Computed values

a Si dangling bond (three O back bonds) near the SiO2/Si(001) interface (model 2) (2.6 Å into the amorphous SiO2 from interface 1, total charge 0, reaction: Si-F + H2O → Si-OH + HF) was studied in r2SCAN+rVV10 (remark: one path at one site in one model; not checked against measurements), where its activation energy of the forward reaction equals 1.52 eV, its activation energy of the reverse reaction equals 0.82 eV and its energy of the final state relative to the initial state equals 0.70 eV.
Within DFT-r2SCAN, a Ga dangling bond with two As and one O back-bond near the Al2O3/cation-terminated In0.5Ga0.5As(001) interface (0.5 Å into the In0.5Ga0.5As from interface 2, the lower cation-terminated (001) face of In0.5Ga0.5As against Al2O3, total charge 0, reaction: Ga-Cl + H2O → Ga-OH + HCl) (remark: one path at one site in one model; not checked against measurements) is found to have an activation energy of the forward reaction of 1.66 eV, an activation energy of the reverse reaction of 0.04 eV and an energy of the final state relative to the initial state of 1.61 eV.